Simulation summary

| compound | space group | case | method | remark | result |
|---|---|---|---|---|---|
| Mg and Ti co-doped wurtzite GaN (8.33% and 8.33% of cation sites, respectively) | - | (0001)-oriented film at -2% biaxial strain, single Ga40Mg4Ti4N48 special quasirandom structure, lowest unconstrained polarization-switching path found for 48 formula units | DFT (PBEsol) | not checked against measurements | switching barrier Eb 106.6 meV per formula unit |
| IGZO | R3m, no. 160 | strontium atom occupying a zinc lattice site, ordered structure, neutral defects, concentration 1 × 10²⁰ cm⁻³, directionally averaged | r2SCAN + T-matrix and Boltzmann transport | this method missed its lab check; the real, disordered material conducts heat much less well; probably a little high, from the phonon mesh | suppression of the phonon thermal conductivity at room temperature 35 %; additional thermal resistivity at room temperature 22 m K/kW |
| thermal ALD of Ti5Si3 on Si/Ti-terminated Ti5Si3(0001) from Ti(CH3)2Cp2, then SiH2I2 | - | doses: 10 Pa for 2 s then 100 Pa for 10 s, with 5 s purges | a mean-field microkinetic model on RPBE//rev-vdW-DF2 (worse than guessing on published processes) | this model missed its lab check; the model has no sink for the precursor's carbon, so any that stays limits growth; no growth of Ti5Si3; that may be false, as this functional puts deposition too far uphill | net growth per cycle (GPC) of Si at 100 °C 0.00 atoms/nm²; net growth per cycle (GPC) of Ti at 100 °C 0.00 atoms/nm²; net growth per cycle (GPC) of Si at 400 °C 0.00 atoms/nm²; net growth per cycle (GPC) of Ti at 400 °C 0.00 atoms/nm² |
| Nb2O5 glass | - | reaction Nb-O + H2S → Nb-SH + H-O of one molecule with one Nb-O bond, single site chosen for a low-energy product: bond length 1.83 Å, Nb under attack with 5 O neighbors, departing O with 2 Nb neighbors and a bond angle of 109° | r2SCAN on r2SCAN+rVV10 geometries | barely checked against measurements; a learned potential made the glass; probably about 0.2 eV too low, to judge by coupled cluster on molecules; the search is unsure in glasses with a metal; the attacked bond doesn't fully break | reaction barrier measured from the free molecule and the empty glass 0.63 eV; barrier to reaction from the molecule's energetically most favourable state beside the bond 0.46 eV |
| bare Pnma-NiSi(010) (shortest cell edge along b) | - | C atom (bonded to 3 H and Al) of intact adsorbed AlMe2(OiPr), surface coverage 0.44 nm⁻² | PBEsol ΔSCF on r2SCAN+rVV10 geometries | not checked against measurements; the thin slab distorts; the surface is metastable, as it has a lower form; at best metastable, as a reacted form is lower | core-level C 1s binding-energy shift (relative to C bonded to 3 H and Al in gaseous AlMe2(OiPr), 1.95 Å from its heavy neighbour, after adding the adsorbate-free surface's work function) -1.47 eV |
| Ga2O3 in the amorphous phase | - | Ga atom (bonded to 4 O; to 5 O without the defect; 2.29 Å from the defect) at an O vacancy holding one H (charge +1; as H on metal; the missing O was bonded to 3 Ga; nearest metals Ga at 1.7 Å, Ga at 1.9 Å, Ga at 2.3 Å, Ga at 3.0 Å and Ga at 3.7 Å) | DFT (r2SCAN) | not checked against measurements; a learned potential made the glass; without the cell's charged background, about 0.2 eV higher per unit of positive charge; with the core hole its sign may differ | initial-state contribution to the Ga 1s binding energy shift from the average over Ga atoms in the defect-free film 0.45 eV; ΔEB(Ga 1s, initial state) with respect to the same site in the defect-free cell 0.59 eV |
| amorphous In-Zn oxide (In:Zn = 2:1) | - | O atom (bonded to 2 In and 2 Zn; 2.80 Å from the defect) at interstitial H (charge -1; as H on metal; nearest metals In at 1.8 Å, In at 2.0 Å, Zn at 2.9 Å, Zn at 3.1 Å and In at 3.4 Å) | DFT (r2SCAN) | such values missed their lab check; a learned potential made the glass; usually not the lowest form at this charge | C_Q(¹⁷O) 2.61 MHz; EFG tensor asymmetry 0.67 |
| amorphous In-Ga-Zn oxide (In:Ga:Zn = 1:2:1) | - | O atom (bonded to 1 In, 1 Ga and 1 Zn; 3.22 Å from the defect) at interstitial H (charge -1; as H on metal; nearest metals Ga at 1.6 Å, Ga at 2.7 Å, Zn at 2.7 Å, Zn at 3.0 Å and Zn at 3.3 Å) | DFT (r2SCAN) | not checked against measurements; a learned potential made the glass; usually not the lowest form at this charge; without the cell's charged background, about 0.2 eV higher per unit of positive charge; with the core hole its sign may differ | initial-state contribution to the O 1s binding energy shift from the average over O atoms in the defect-free film -0.31 eV; ΔEB(O 1s, initial state) with respect to the same site in the defect-free cell -0.10 eV |
| the aqueous cleavage of the Si-H bond of Si(OSiH3)(SiH3)2-H (a cluster model of silicon's native oxide) by F⁻ with NH4⁺ | - | 3 further explicit waters, etchant at 1 mol/L, its parts already together, associative path | ωB97M-V/SMD//B3LYP-D4 | this method missed its lab check; no saddle was found, so a constrained structure stands in for it | relative electronic energy of TS1 (Si–F bond forming, separated reactants = 0) -7.2 kJ/mol |
| bare W(100) surface | - | one impact of a neutral 25 eV He atom, θ = 0° from the surface normal, impact parameters b1 = 1.86 Å and b2 = 1.99 Å (both top-layer W), T_slab = 0 K, depth = 0 at the topmost host atom, negative above | r2SCAN molecular dynamics | one trajectory, not a mean | projectile depth at 12.4 fs 0.89 Å; projectile depth at 14.9 fs 1.31 Å; projectile depth at 28.4 fs 3.91 Å; projectile depth at 50.9 fs 4.13 Å; projectile depth at 125.9 fs 6.77 Å; projectile depth at 276.3 fs 5.84 Å |
| reaction (MeCp)* → cyclo[C(CH2)CHCHCHCH]* + H* on Al-terminated D023-ZrAl3(110) | - | - | RPBE//rev-vdW-DF2 | - | activation energy from the adsorbed reactant 1.47 eV |
| complexation reaction [Ce(H2O)8]³⁺ + C4H5NO4²⁻ = [Ce(C4H5NO4)(H2O)6]⁺ + 2 H2O in water | - | ligand, in any protonation state: iminodiacetate | PBE0-D3(BJ)/SMD//B3LYP-D4 with no outer waters | the same calculation in ωB97M-V/SMD missed its lab check; the method's mean absolute error on like measurements is 10.0 log units; a structure keeps a stray imaginary mode | decadic logarithm of the complexation constant at 25 °C 16.8 |